First-principles data

crystal; symmetry; system; functional; remark; result
MgZn3Se4; P-43m; In on Zn's site, an ordered alloy; DFT (r2SCAN); -; Bader charge of the In atom (defect charge +1) 1.18 e
fluorinated (111) facet of bixbyite In₂O₃ carrying 3.4 F per square nanometre; -; top In atom (originally bonded to 3 O and 3 F) carrying 2 N2H4, A = 1.78 nm² per surface cell; r2SCAN+rVV10; a state may be metastable; "Bader charge of the In atom 1.93 e; total Bader charge of the ligands 0.33 e; outward displacement of the In atom 0.41 Å; length of the In atom's shortest bond to the surface 2.13 Å; number of the In atom's remaining bonds to the surface 4"